Computed values

At the r²SCAN level, the 193Ir Mössbauer spectrum of Ca8Rh2Ir [Cm] shows a quadrupole splitting (Ir) of -0.99 mm/s, a field gradient Vzz (Ir) of -5.71 ×10²¹ V/m² and a field gradient's asymmetry (Ir) of 0.90. At the r²SCAN+rVV10 level, InHgCuTe3 [Cm] shows a rms displacement along one axis at 298 K (Cu) of 0.145 Å, a rms displacement along one axis at 298 K (Hg) of 0.174 Å, a rms displacement along one axis at 298 K (In) of 0.132 Å and a rms displacement along one axis at 298 K (Te) of 0.126 Å. According to r²SCAN + spin-orbit coupling, Ru2ZnSr6O12 [C2/m] has a magnetic anisotropy constant of 0.063 MJ/m³ and a magnetic anisotropy energy of 0.057 meV per magnetic atom. According to r²SCAN + spin-orbit coupling, GaMnCu2Te4 [I-42m] has an orbital moments (spins along c, Mn) of 0.041 μB, an orbital moments (spins along c, Te) of 0.018 μB, an orbital moments (spins along a, Mn) of 0.034 μB and an orbital moments (spins along a, Te) of 0.020 μB. At the r²SCAN level, Bi5La8As [I-4] shows a Curie Weiss temperature of 216 K. At the r²SCAN+U, with Sm³⁺ and U = 5 eV level, Mn3Sm2Sb4S12 [C2/m] (r2SCAN-optimized structure) shows a computed band gap of 0.2 eV. Measurements on it find an optical gap of 1.5 eV. According to r²SCAN + spin-orbit coupling, Ga2Co3Mo [P4/mmm] has a magnetic anisotropy constant of 0.29 MJ/m³ and a magnetic anisotropy energy of 0.044 meV per magnetic atom. At the r²SCAN + spin-orbit coupling level, AuPd5Fe6 [Immm] shows a magnetic anisotropy constant of 1.39 MJ/m³, a magnetic anisotropy energy of 0.24 meV per magnetic atom, a magnetic anisotropy field of 2.4 T, a magnetic hardness parameter of 0.92 and a bound on the energy product of 415 kJ/m³.